First-principles data

## carborundum (Imm2), (100)-plane biaxial strain: +0.8%
r2SCAN results
d<sub>max</sub> from Si to its first coordination shell: 1.935 Å
out-of-plane strain normal to (100): -0.179 %

## ordered Sn<sub>0.5</sub>Ge<sub>0.25</sub>Si<sub>0.25</sub> (Pmm2), under 0.5 GPa
r2SCAN results
d<sub>max</sub> from Si to its first coordination shell: 2.600 Å
(V − V<sub>0</sub>)/V<sub>0</sub>: -0.845 %

## ordered In<sub>2</sub>Si<sub>0.5</sub>Ge<sub>0.5</sub>STe<sub>2</sub> (Amm2), under 1 GPa
PBEsol results
d<sub>max</sub> from Si to its first coordination shell: 2.331 Å
(V − V<sub>0</sub>)/V<sub>0</sub>: -2.140 %

## silicon(IV) oxide (P2<sub>1</sub>/c), (001)-plane biaxial strain: -2.4%
r2SCAN results
d<sub>max</sub> from Si to its first coordination shell: 1.615 Å

## ordered MgSi<sub>0.75</sub>Ge<sub>0.25</sub>N<sub>2</sub> (P1)
r2SCAN results
d<sub>max</sub> from Si to its first coordination shell: 1.766 Å

## Li3Ti3Ir3SnSi2 (Imm2), +2.25% biaxial strain in the (100) plane
HSE06 results
d<sub>max</sub> from Si to its first coordination shell: 2.677 Å
out-of-plane strain normal to (100): -1.351 %

## disilicon dinitride oxide (Cmc2<sub>1</sub>), (010)-plane biaxial strain: -4.5%
r2SCAN results
d<sub>max</sub> from Si to its first coordination shell: 1.714 Å
out-of-plane strain normal to (010): 1.762 %

## SnSiGe2 (Pmm2)
r2SCAN results
d<sub>max</sub> from Si to its first coordination shell: 2.577 Å

## pseudowollastonite-type strontium metasilicate, (001)-plane biaxial strain: +1.2%
r2SCAN results
d<sub>max</sub> from Si to its first coordination shell: 1.676 Å
out-of-plane strain normal to (001): -0.983 %

## orthorhombic silicon(IV) sulfide, -3% axial strain in the [100] direction
HSE06+D3 results
d<sub>max</sub> from Si to its first coordination shell: 2.125 Å

## Ge<sub>4</sub>Si<sub>3</sub>C (Pm), (100)-plane biaxial strain: -2.4%
r2SCAN results
d<sub>max</sub> from Si to its first coordination shell: 2.459 Å
out-of-plane strain normal to (100): 1.023 %

## Ge<sub>2</sub>SiN<sub>4</sub> (Imma)
r2SCAN results
d<sub>max</sub> from Si to its first coordination shell: 1.915 Å

## Y2AlSi2 (Immm), +0.5% biaxial strain in the (001) plane
r2SCAN results
d<sub>max</sub> from Si to its first coordination shell: 2.639 Å
out-of-plane strain normal to (001): -0.280 %

## orthorhombic platinum monosilicide (Pnma), -1% axial strain in the [001] direction
r2SCAN results
d<sub>max</sub> from Si to its first coordination shell: 2.868 Å
average transverse strain: 0.350 %

## ordered MnFeHf<sub>0.5</sub>Zr<sub>0.5</sub>Si<sub>2</sub> (C222)
r2SCAN results
d<sub>max</sub> from Si to its first coordination shell: 2.363 Å